Computed values

[r2SCAN+rVV10] SnTiS4 (C2/m, #12), isolated sheet, 2-layer-thick film: ionization energy = 6.7 eV
[PBE] GeSi2 (C2/c, #15), (001) facet, H-passivated thin film, t = 9.7 Å: ionization energy = 4.5 eV
[PBEsol] iridarsenite (IrAs2) (P2_1/c, #14), (010) facet, slab thickness = 6.1 Å: ionization energy = 5.0 eV
[PBEsol] GaP, (11-20)-oriented film, around 8 angstroms thick, outermost phosphorus swapped out for antimony: ionization energy = 5.0 eV
[PBE+D3(BJ)] AlGa2PAs2 (P3m1, #156), (11-20) facet, slab thickness = 4.0 Å: ionization energy = 5.5 eV
[PBE] LiP5 (Pna2_1, #33), (100) facet, slab thickness = 15.8 Å (remark: doubtful: the cells may differ in a second way, such as a distortion that only some of them made, so their differences needn't come from the stated change): ionization energy = 4.5 eV
[LDA] PbF2 (Fm-3m, #225), (111) facet, slab thickness = 6.9 Å: ionization energy = 7.0 eV
[LDA] AlLiO2 (P4_12_12, #92), (001) facet, slab thickness = 14.1 Å: ionization energy = 6.7 eV
[PBEsol] H4MgMnO4, isolated sheet (remark: not the ground state): ionization energy = 1.6 eV
[HSE06] TiO2(B) (C2/m, #12), (100) facet, slab thickness = 17.3 Å: ionization energy = 8.5 eV [measured: TiO2 (phase not stated): ionisation energy 7.3 eV]
[PBE0@PBE] ordered In0.25Ga0.75P (Cm, #8), (010) facet, slab thickness = 5.9 Å: ionization energy = 6.1 eV
[PBEsol] LiAsSe2 (C2/m, #12), (110) facet, slab thickness = 10.8 Å: ionization energy = 5.1 eV
[r2SCAN+rVV10] orthorhombic MoO3, isolated sheet, 2-layer-thick film: ionization energy = 8.8 eV [measured: MoO3 (Pnma): ionisation energy 9.5 eV]
[HSE06@PBE] Bi2Te2S (R-3m), sheet, 1 layer: ionization energy = 5.7 eV
[rev-vdW-DF2] ScFeCl6 (R3), sheet, 2 layers: ionization energy = 7.5 eV
[PBE0@PBE] ordered AlP0.75As0.25 (Cm, #8), (010) facet, slab thickness = 9.8 Å: ionization energy = 6.4 eV
[PBEsol] AgO4I (I-42m, #121), (110) facet, slab thickness = 3.7 Å: ionization energy = 7.2 eV
[LDA] TiZrP2Cl2, Bi substitutional on Ti (BiTi) in a sheet, 1 in every 6 substituted (remark: doubtful): ionization energy = 5.8 eV
[r2SCAN] bridgmanite (MgSiO3) (Pnma, #62), (001) facet, slab thickness = 9.5 Å: ionization energy = 7.0 eV
[WC] GeSi5 (I-4m2, #119), (100) facet, H-passivated thin film, t = 3.9 Å: ionization energy = 5.0 eV
[PBEsol] Al2Ga2InP5 (Imm2, #44), (100) facet, slab thickness = 3.9 Å: ionization energy = 5.5 eV
[PBE] SnGeBi2Sb2Te8, sheet (remark: doubtful): ionization energy = 4.9 eV
[PBEsol] ordered Hf0.5Zr0.5O2 (P2_1/c, #14), (001) facet, slab thickness = 10.7 Å: ionization energy = 6.6 eV
[rev-vdW-DF2] CrBr3 (R-3, #148), isolated sheet, 1-layer: ionization energy = 6.4 eV